| Compound | System | Theory | Remark | Shortest bond from adsorbate C to surface Au [Å] |
|---|---|---|---|---|
| CO adsorbed on the clean Au(111) surface | undissociated, 0.86 molecules/nm² | vdW-DF2 | the real surface's reconstruction is left out | 2.10 |